formula	theory	remark	formation energy relative to CH4(g), H2O(g) and H2(g) [eV]
CCCHCHO adsorbed on the Ir (100) facet	RPBE//rev-vdW-DF2	the same calculation in rev-vdW-DF2 missed its lab check	5.91